* TiSn4S9Se (P1), neutral Sn-on-S antisite (site 9 of 9), 30-atom cell, from the pure elements: rVV10 formation energy 1.29 eV
* Sc4Pt2AuAg (R-3m, #166), point defect Pt_Au^{0}, 32-atom cell, from the pure elements: DFT-PBEsol formation energy -0.83 eV